First-principles data

compound  system  theory  remark  result
(-111)-oriented hydroxylated monoclinic HfO2 with 2.3 terminal and 2.3 bridging OH per nm², after 3.1 per nm² of its OH were swapped for Cl  one impact of a neutral 25 eV Ar atom, incidence along the normal, b = 1.87 Å to O at the top and b = 0.10 Å to Hf at depth 1.0 Å below the top, aimed 0.1 Å from the highest Hf atom, slab at 0 K, depths referenced to the host's highest atom, positive below, negative above  r²SCAN molecular dynamics  the total energy wasn't well conserved; one trajectory, not a mean  kinetic energy of the projectile (at 1.2 fs) 25.02 eV; kinetic energy of the projectile (at 7.1 fs) 24.99 eV; kinetic energy of the projectile (at 13 fs) 24.73 eV; kinetic energy of the projectile (at 18.9 fs) 23.87 eV; kinetic energy of the projectile (at 25 fs) 20.33 eV; kinetic energy of the projectile (at 32.8 fs) 1.29 eV
amorphous SiO2 with a free OH surface concentration of 1.4 × 10¹⁴ cm⁻²  one impact of a neutral 25 eV H atom, incident at 90° to the surface plane, undeflected path 0.34 Å from O and 1.46 Å from Si, respectively 0.6 and 1.2 Å beneath the highest host atom, depth positive below that atom, target temperature 0 K  r²SCAN molecular dynamics  one trajectory, not a mean; a learned potential made the glass  kinetic energy of the projectile (at 0.1 fs) 25.02 eV; kinetic energy of the projectile (at 1 fs) 24.96 eV; kinetic energy of the projectile (at 2 fs) 24.50 eV; kinetic energy of the projectile (at 2.9 fs) 23.26 eV; kinetic energy of the projectile (at 3.8 fs) 9.70 eV; kinetic energy of the projectile (at 4.1 fs) 12.97 eV